DFT results

Formula	Symmetry	Functional	Result
CuGaS₂	R3̄m	DFT (LDA)	elastic modulus C13 73.49 GPa; elastic modulus C33 173.2 GPa; elastic modulus C44 47.66 GPa; Poisson's ratio from the Hill-averaged bulk and shear moduli 0.297; longitudinal sound speed in the polycrystalline material 5.679 km s⁻¹; aggregate shear-wave velocity V_S 3.049 km s⁻¹
PbSi₅C₆	P3m1	GFN1-xTB (tight binding)	elastic modulus C13 77.60 GPa; elastic modulus C33 405.2 GPa; elastic modulus C44 94.51 GPa; Poisson's ratio from the Hill-averaged bulk and shear moduli 0.238; longitudinal sound speed in the polycrystalline material 8.427 km s⁻¹; aggregate shear-wave velocity V_S 4.940 km s⁻¹
1T-TiSSe	-	rev-vdW-DF2	elastic modulus C13 12.44 GPa; elastic modulus C33 44.41 GPa; elastic modulus C44 15.35 GPa; Poisson's ratio from the Hill-averaged bulk and shear moduli 0.214
ScGe₂SbTe₅	P3m1	rVV10	elastic modulus C13 27.13 GPa; elastic modulus C33 66.02 GPa; elastic modulus C44 25.87 GPa
NiRhAl2	P4/mmm	DFT-PBEsol	elastic modulus C13 160.9 GPa; elastic modulus C33 246.2 GPa; elastic modulus C44 122.9 GPa; Drude plasma energy ħω_p averaged over directions 5.298 eV; free-carrier plasma energy in the ab plane 5.339 eV; c-axis Drude plasma frequency 5.215 eV
SnSiC₂	P3m1	DFT-PBE	elastic modulus C13 45.69 GPa; elastic modulus C33 390.3 GPa; elastic modulus C44 98.07 GPa; Poisson's ratio from the Hill-averaged bulk and shear moduli 0.192; theoretical Vickers hardness (H_v, empirical model) 17.81 GPa; longitudinal sound speed in the polycrystalline material 7.679 km s⁻¹
MgInAlO₄	R3m	DFT-PBE	elastic modulus C13 106.1 GPa; elastic modulus C33 252.4 GPa; elastic modulus C44 69.89 GPa; Poisson's ratio from the Hill-averaged bulk and shear moduli 0.313; longitudinal sound speed in the polycrystalline material 7.163 km s⁻¹; aggregate shear-wave velocity V_S 3.736 km s⁻¹
Hf2Pd	I4/mmm	optB88-vdW	elastic modulus C13 117.9 GPa; elastic modulus C33 158.3 GPa; elastic modulus C44 76.40 GPa; Poisson's ratio from the Hill-averaged bulk and shear moduli 0.320; longitudinal sound speed in the polycrystalline material 4.040 km s⁻¹; aggregate shear-wave velocity V_S 2.081 km s⁻¹
ScIn₂GaO₆	R3	DFT-PBE	elastic modulus C13 103.8 GPa; elastic modulus C33 230.2 GPa; elastic modulus C44 60.81 GPa; Poisson's ratio from the Hill-averaged bulk and shear moduli 0.321; longitudinal sound speed in the polycrystalline material 6.460 km s⁻¹; aggregate shear-wave velocity V_S 3.316 km s⁻¹
Cs2RbTaSe8	I-42m	DFT (r2SCAN)	elastic modulus C13 6.58 GPa; elastic modulus C33 27.67 GPa; elastic modulus C44 4.79 GPa
YAlN₂	P4/mmm	DFT-PBEsol	elastic modulus C13 101.8 GPa; elastic modulus C33 364.4 GPa; elastic modulus C44 147.3 GPa; Poisson's ratio from the Hill-averaged bulk and shear moduli 0.201; longitudinal sound speed in the polycrystalline material 8.627 km s⁻¹; aggregate shear-wave velocity V_S 5.280 km s⁻¹
KGaF₄	I4̄m2	DFT-PBEsol	elastic modulus C13 15.02 GPa; elastic modulus C33 32.86 GPa; elastic modulus C44 13.72 GPa
ZnSiN₂	P3m1	DFT-PBEsol	elastic modulus C13 90.84 GPa; elastic modulus C33 401.6 GPa; elastic modulus C44 73.00 GPa; Poisson's ratio from the Hill-averaged bulk and shear moduli 0.281; longitudinal sound speed in the polycrystalline material 8.006 km s⁻¹; aggregate shear-wave velocity V_S 4.421 km s⁻¹
InGa₂B₂N₅	I4̄m2	DFT-PBEsol	elastic modulus C13 162.7 GPa; elastic modulus C33 421.5 GPa; elastic modulus C44 145.0 GPa; Poisson's ratio from the Hill-averaged bulk and shear moduli 0.262; longitudinal sound speed in the polycrystalline material 8.154 km s⁻¹; aggregate shear-wave velocity V_S 4.631 km s⁻¹
LiNiO₂	P4/mmm	DFT-PBEsol	elastic modulus C13 102.6 GPa; elastic modulus C33 493.0 GPa; elastic modulus C44 111.8 GPa; Poisson's ratio from the Hill-averaged bulk and shear moduli 0.279; longitudinal sound speed in the polycrystalline material 7.878 km s⁻¹; aggregate shear-wave velocity V_S 4.362 km s⁻¹
Na₂HCl	R3̄m	DFT-PBEsol	elastic modulus C13 13.73 GPa; elastic modulus C33 45.22 GPa; elastic modulus C44 16.20 GPa; Poisson's ratio from the Hill-averaged bulk and shear moduli 0.255; longitudinal sound speed in the polycrystalline material 4.773 km s⁻¹; aggregate shear-wave velocity V_S 2.738 km s⁻¹